Computed values

r²SCAN run on UPtSi (Cmcm) finished: −ΔE_rxn with H2O(s) = 2.93 eV per molecule